Simulation summary

Calculations on Ba2ZrSnO6 (space group I4/m) with PBEsol (remark: doubtful) yield a c-axis κ_lat at room temperature of 5.342 W/m-K.
Calculations on CdHgTe₂ (space group P4̄m2, tetragonal) (superlattice, 4/4 stacking) with r2SCAN (remark: doubtful) yield a c-axis κ_lat at room temperature of 1.057 W/m-K.
Calculations on NO₂SrTa (space group I4cm, tetragonal) with r2SCAN (remark: doubtful) yield a c-axis κ_lat at room temperature of 7.312 W/m-K.
With r2SCAN, we obtain for MgZn2Te3 (space group P-4m2) (remark: doubtful: two programs disagree under PBEsol) a c-axis κ_lat at room temperature of 8.476 W/m-K.